When monoclinic HgPb₂Sn [Cm] is calculated with PET-OMAD-S (machine-learned potential) (remark: doubtful), the atomic volume is 27.5 Å³/atom.
We ran DFT-r2SCAN on InGaSbP [Cm] (remark: doubtful: it includes the strain energy of another functional's geometry) and found that its formation energy per atom is -0.29 eV/atom.
We ran DFT-r2SCAN on alpha-tungsten disilicide (biaxially strained by +2% in the (001) plane) and found that its N(E) within ~0.4 eV of EF is 0.097 states/eV per atom.
We ran DFT-HSE06 on the (11-20) surface of K4ZnP2 [R-3m] (8.5 Å film) and found that its ionization energy is 3.04 eV.
We ran r2SCAN+rVV10 on the (0001) surface of C40 tantalum digermanide (film thickness 6.7 Å) and found that its work function φ is 4.41 eV.
When Ge6SiC [P3m1] is calculated with CHGNet 0.3.0 (machine-learned potential) (remark: doubtful: it relaxed to a cell whose proportions differ from the given one's by over 8%), the atomic volume is 19.5 Å³/atom.
We ran WC on the (101) surface of tetragonal MnFe [P4/mmm] (film thickness 9.9 Å) (remark: doubtful) and found that its calculated E_gap is 0.00 eV.
When the (11-20) surface of trigonal B₂NP [P3m1] (film thickness 8.7 Å) is calculated with DFT-r2SCAN, the electron affinity is 3.74 eV.
We ran PBE+D3(BJ) on a sheet of SnS2 and found that its ionization energy is 6.66 eV.
We ran DFT-PBE on orthorhombic Y₂Hf₂ZrTi₃ [Fmm2] and found that its N(E) within ~0.4 eV of EF is 1.290 states/eV per atom and its mixing enthalpy with respect to Pmm2 YHfZr₂ and Pmm2 YHfTi₂ is -13.17 meV per atom.
We ran rev-vdW-DF2 on monoclinic HfTaSn₂S₈ [P2/m] and found that its N(E) within ~0.4 eV of EF is 0.181 states/eV per atom.
When a freestanding sheet of WSeTe is calculated with DFT-r2SCAN (remark: doubtful), the ionization energy is 5.50 eV.